DFT results

Q: What does r²SCAN+rVV10 give for (dimethylamino)trimethylsilane adsorbed on chlorinated m-HfO$_2$(-111) (2.3 terminal Cl/nm², 6.9 bridging Cl/nm²) (1.31 nm² cell) (remark: not checked against measurements; includes the strain of a crowded layer)?
A: The adsorption energy for molecular (undissociated) adsorption, negative if favourable is -0.51 eV.

Q: What does HSE06+rVV10 on r²SCAN+rVV10 geometries give for single Al atom on freestanding 1H-phase WS$_2$ monolayer with both S atoms removed from each of two neighbouring columns (remark: not checked against measurements; leaving the opening costs more)?
A: The activation energy for penetration of the sheet from the site where it lands is 1.75 eV.

Task: estimate the rev-vdW-DF2 result for SiCl2I adsorbed on Si-terminated ZrSi2(021) (axes c < a < b) (remark: this method missed its lab check).
Answer: E$_f$ (vs. HCl(g), SiH$_4$(g), HI(g), H$_2$(g)) -3.51 eV

Q: What does transition-state theory with Eckart tunneling on ωB97M-V//ωB97X-D3(BJ) give for the gas-phase reaction Ru(chd)(CO)2 + C6H5OH → RuH(OC6H5)(chd)(CO)2 (second reactant: a molecular model of a phenolic hydroxyl; surface modeled: an oxidised carbon mask, or a resist; chd: 1,3-cyclohexadiene) (remark: not checked against measurements)?
A: The log₁₀ reaction probability per collision (100 °C, high-pressure limit) is -16.4, the log₁₀ reaction probability per collision (200 °C, high-pressure limit) is -14.5, the log₁₀ reaction probability per collision (300 °C, high-pressure limit) is -13.2 and the log₁₀ reaction probability per collision (400 °C, high-pressure limit) is -12.3.

Task: estimate the r²SCAN-D4//ωB97X-D3(BJ) result for the gas-phase dissociative electron attachment e⁻ + MoCpH(CO) → MoCp(CO)⁻ + H (remark: not checked against measurements; a ground state's spin is unsure).
Answer: thermochemical onset at 0 K 1.78 eV

Q: What does transition-state theory on RPBE//r²SCAN+rVV10 give for the reaction GeH4(g) → GeH3* + H* (dissociative adsorption) at the two atoms of one dimer (bare Si and bare Si) on clean Ge(001)-2×1 whose outermost atomic layer is Si (2.56 nm² cell) (remark: r2SCAN+rVV10 missed its lab check on barriers)?
A: The log₁₀ of the rate of crossing the barrier from the gas, per free site, in s⁻¹, at p = 1 Torr and T = 300 °C is -0.4, the log₁₀ of the rate of crossing the barrier from the gas, per free site, in s⁻¹, at p = 1 Torr and T = 400 °C is 0.1 and the log₁₀ of the rate of crossing the barrier from the gas, per free site, in s⁻¹, at p = 1 Torr and T = 500 °C is 0.5.

Task: estimate the ωB97M-V//ωB97X-D3(BJ) result for the gas-phase dissociative ionization e⁻ + LuMe3 → LuMe2⁺ + CH3 + 2 e⁻ (remark: not checked against measurements).
Answer: thermochemical onset at 0 K 8.82 eV

Q: What does r²SCAN on r²SCAN+rVV10 geometries give for a Cr atom (in C4CrO4; bonded to 4 C, and to 3 Ru of the surface) of reacted Cr(CO)6 (split into C4CrO4 (on Ru) and 2 × CO (on Ru)) on bare Ru(0001) (coverage 0.99 per nm²) (remark: other products may be lower)?
A: The Bader effective charge of chromium in the ground state is 1.14 e, the Cr Bader charge (core-hole state, incl. hole charge) is 0.84 e and the ΔN$_{Bader}$ of the adsorbate (core-hole state minus ground state, overestimates charge transfer) is 1.03.

Q: What does harmonic transition-state theory on rev-vdW-DF2 give for the reaction Ni(tmeda)Cl2* → Ni(CH3N(CH3)CH2CHN(CH3)CH3)Cl2* + H* on Si-terminated NiSi2(111) (tmeda: tetramethylethylenediamine) (remark: this method missed its lab check on barriers; a much lower path may exist; it probably has a faster way to split)?
A: The decadic logarithm of the forward rate coefficient in s⁻¹ at 200 °C is -13.2, the decadic logarithm of the forward rate coefficient in s⁻¹ at 300 °C is -8.5, the decadic logarithm of the forward rate coefficient in s⁻¹ at 400 °C is -5.2, the log10 of the reverse rate coefficient in s⁻¹ per surface site at 300 °C, for unit coverages of the reacting species is -2.5 and the log10 of the reaction probability per incident gas molecule at 300 °C is -11.8.

Q: What does transition-state theory on r²SCAN+rVV10 (no better than guessing on published processes) give for the initial uptake of tricarbonyl(trimethylenemethane)ruthenium after the inhibitor bis(dimethylamino)dimethylsilane (100 Pa; a full layer wherever it stays) on TiN(111), with a full layer of O in the places of the next N, and H on one O in three versus methylated amorphous SiO2 (a model of SiOCH), with 2.8 Si-CH3 and 1.4 OH per nm² (precursor at 10 Pa) (remark: this method missed its lab check on sticking probabilities; first steps on ideal surfaces, not a film's selectivity; one patch of a glass that a learned potential made; the limits are for a further step that takes 1 s or no time; the slab may have a lower form; this approach missed its lab check on selectivity; uptake on SiOCH may be too high; uptake on oxidised TiN is rough)?
A: The lower-bound log₁₀ uptake-rate ratio, oxidised TiN/SiOCH, at 150 °C is 5.4, the lower-bound log₁₀ uptake-rate ratio, oxidised TiN/SiOCH, at 350 °C is 3.0, the log10 of the oxidized-TiN/SiOCH uptake rate ratio, upper limit, at 150 °C is 6.6 and the log10 of the oxidized-TiN/SiOCH uptake rate ratio, upper limit, at 350 °C is 4.6.

Q: What does PBE0-D3(BJ)//ωB97X-D3(BJ) give for the gas-phase dissociation SnHCl → SnCl + H (remark: not checked against measurements)?
A: The BDE at 0 K is 2.42 eV.

Q: What does r²SCAN+rVV10 give for the intralayer S interstitial in freestanding monolayer 2H-MoS$_2$ under 4% biaxial tensile strain (remark: the carrier is lower when delocalised; the same atoms are lower as another defect; such values missed their lab check)?
A: The ε(0/−) − E$_v$ is 1.31 eV, the E$_c$ − ε(0/−) is -0.43 eV and the charge-state transition energy E(0/-1) on the absolute vacuum scale is -4.59 eV.